First-principles data

Formula; Symmetry; System; Functional; Remark; Result
loss of one F atom from adsorbed MoO2F2 to the Mo(110) surface, leaving MoO2F* and F*, at a fluorine precoverage of 10.7 atoms per nm²; -; surface cell area 1.12 nm²; harmonic transition-state theory on RPBE//rev-vdW-DF2; "the layer rearranges into a higher form than its reference, and a lower one may exist; the layer has a lower arrangement that the search missed; the saddle has no imaginary mode on a rigid slab; an earlier saddle may be higher; may be too fast, as any rise to the separated fragments isn't counted"; "lg(k_fwd/s⁻¹) at 200 °C 9.8; lg(k_fwd/s⁻¹) at 300 °C 10.3; lg(k_fwd/s⁻¹) at 400 °C 10.6"
bare anatase TiO2(101); -; "etch step *OH + *OH → *O + H2O(g) (H2O forming from OH and a neighbouring OH; once the site has reacted with 2 HBr), 1.16 nm² cell"; r2SCAN+rVV10; "not checked against measurements; includes a rearrangement after desorption"; energy required to desorb the volatile reaction product 0.82 eV
Nb; Im-3m, cubic; vacancy-assisted Cd migration, substitutional on the Nb site, paired with V_Nb; r2SCAN; not checked against measurements; "migration energy for three-dimensional diffusion 0.67 eV; energy of the highest solute–vacancy exchange transition state above the lowest-energy solute–vacancy pair 0.66 eV; solute–vacancy binding energy (positive = attractive) 0.19 eV"
C2H2 adsorbed on Al/Cu-terminated η2-CuAl(001) (axes b < c < a); -; -; optB88-vdW//rev-vdW-DF2; the same calculation in rev-vdW-DF2 missed its lab check on binding energies; "Gibbs free energy change on adsorption (harmonic) at 200 °C and 10 Pa -0.95 eV; Gibbs free energy change on adsorption (harmonic) at 300 °C and 10 Pa -0.70 eV; Gibbs free energy change on adsorption (harmonic) at 400 °C and 10 Pa -0.45 eV"
reaction [Pb(C2H3N3)(H2O)5]²⁺ + C2H3N3 ⇌ [Pb(C2H3N3)2(H2O)3]²⁺ + 2 H2O in aqueous solution; -; ligand, in any protonation state: 1,2,4-triazole; LC-ωPBE-D3(BJ)/SMD//B3LYP-D4 with no outer waters; "the same calculation in ωB97M-V/SMD missed its lab check; the method's mean absolute error on like measurements is 10.4 log units"; log K for binding at 25 °C 0.6
Ti2AlC; P63/mmc, hexagonal; interstitial Nb (Nb(i)) diffusion; r2SCAN; not checked against measurements; "activation energy for migration within the (001) plane 0.37 eV; formation energy of the highest transition state for Nb migration, referenced to bulk Nb 2.56 eV; ΔE (true interstitial − most stable form, on a host atom's site) 0.16 eV; direct interstitial hopping barrier (no intermediate substitutional configuration) 0.91 eV"
SiC (polytype 4H, P63mc) with 7.6×10²⁰ cm⁻³ of Ti impurities at 1.56% occupancy of the Si sublattice; -; periodic array of neutral dopants, site beside 4 C (quasi-cubic), at the undoped r2SCAN lattice, site symmetry 3m; r2SCAN; "not checked against measurements; another form is close in energy, and other methods may prefer it"; "(c − c₀)/c₀ expected on cell optimisation 0.078 %; in-plane lattice strain (⊥ c) on relaxing the cell 0.165 %; linear lattice strain per unit dopant concentration 1.80 Å3; computed energy gap change attributable purely to doping-induced lattice strain 0.005 eV"
selenium vacancy close to the a-Al2O3/ML-WSe2 interface; -; z = 1.6 Å into the ML WSe2 from interface 1, site with 3 W nearest neighbours; TASK; "one site in one model; includes a wider rearrangement of the stack; the same calculation in HSE06 missed its lab check"; effective correlation energy U for defect charge q = -1 0.65 eV
interfacial diffusion of In at the Ru(0001)/TiN(111) coincidence interface with Ti-terminated TiN; -; surface cell ratio 16:13, misorientation 13.9°, ε1 = 0.3% and ε2 = 0.3% in TiN; r2SCAN; "this method missed its lab check; an idealized interface"; "activation energy for diffusion along [2-1-10] (including any defect formation energy) 3.80 eV; activation energy for diffusion along [01-10] (including any defect formation energy) 3.80 eV; activation energy in the easiest direction minus the bulk value -0.97 eV; activation enthalpy of s·δ·Dgb relative to volume diffusion, lowest-energy direction -1.69 eV"
gas-phase ligand exchange MgCp2 + AlCl3 → MgCpCl + AlCpCl2; -; -; collision-limit rate theory on PW6B95-D3(BJ)//ωB97X-D3(BJ); "not checked against measurements; no saddle was found, and the real rate may be far lower; the pair may be trapped as a complex"; "log10 of the upper-bound bimolecular rate constant in cm³/(molecule·s) at 100 °C (high-pressure limit) -9.6; log10 of the upper-bound bimolecular rate constant in cm³/(molecule·s) at 200 °C (high-pressure limit) -9.6; log10 of the upper-bound bimolecular rate constant in cm³/(molecule·s) at 300 °C (high-pressure limit) -9.5; log10 of the upper-bound bimolecular rate constant in cm³/(molecule·s) at 400 °C (high-pressure limit) -9.5"
ZrN; Fm-3m; Bi migration by the vacancy mechanism, on Zr's site, paired with a vacancy of Zr; r2SCAN; "not checked against measurements; activation energies built on it missed their lab check"; "migration energy for three-dimensional diffusion 4.24 eV; energy of the highest solute–vacancy exchange transition state above the lowest-energy solute–vacancy pair 1.87 eV"
a-InGaO (In:Ga = 1:2); -; O atom (neighbours Ga at 1.92 Å (which has 4 O), In at 2.05 Å (5 O), In at 2.14 Å (6 O)), pristine, quenched model 2, 1 eV broadening, energies calibrated against the measured ZnO peak; LAK with a full core hole on r2SCAN geometries; "not checked against measurements; a learned potential made the glass"; "maximum cross-section σ_max of the 1st of 3 O K-edge absorption peaks 0.85 Mb; O K-edge XAS intensity at the top of peak 2 of 3 (as a cross section) 0.78 Mb; O K-edge NEXAFS cross section at the 3rd of 3 maxima 0.47 Mb"
SiH3F* scission to SiH3* + F* on Si-terminated ZrSi2 (021) (axis convention c < a < b); -; -; rev-vdW-DF2; DFT didn't follow the whole path; "r(F···Si) of the scissile bond in the transition structure 2.13 Å; rigid-slab imaginary frequency at the first-order saddle point, given as a positive number 213 cm^-1; net QTAIM charge on the adsorbate in the transition state -0.60 e; ZPE(TS) − ZPE(reactant state) -0.05 eV"
GaAs; -; Rh replacing Ga, μ_tot(q = +1) = 1 μB, μ_tot(q = 0) = 2 μB; HISS; the spin is unsure; "mass-weighted structural difference ΔQ = (Σ mi ΔR_i²)^½ between charge states +1 and 0 2.49 amu^½ Å; maximum atomic displacement between charge states +1 and 0 0.12 Å"
NiSi2; Fm-3m; Sc migration by the vacancy mechanism, starting from Sc on Ni's site and a vacancy of Ni, whose lowest pair has Sc moved to Si's site; PBEsol on r2SCAN geometries; "the same calculation in r2SCAN missed its lab check; an upper bound"; diffusion activation energy at constant vacancy concentration 1.35 eV
polar Pca2₁ ZrO2 containing Zn on 3.12% of cation sites together with compensating O-site vacancies on 1.56% of O sites; -; (001) film biaxially strained by 0%, one Zr31ZnO63 SQS, P reversal in 32 f.u., lowest path found, path unconstrained; PBEsol; not checked against measurements; ferroelectric switching energy barrier 26.4 meV per formula unit